{"formula": "bare Rh(111)", "case": "surface Rh atom (bonded to 9 Rh, and to Cl of the adsorbate; 0.2 Å above the adsorbate-free surface's top heavy atom; one of 3 alike) beside intact adsorbed InCl3, coverage 1.01 per nm²", "xc": "r2SCAN+rVV10", "remark": "at best metastable, as a reacted form is lower", "length of the shortest rhodium–rhodium bond [Å]": 2.67, "largest bonded Rh–Rh distance [Å]": 2.78, "interatomic distance of the Rh-Cl bond (substrate to adsorbate) [Å]": 2.44}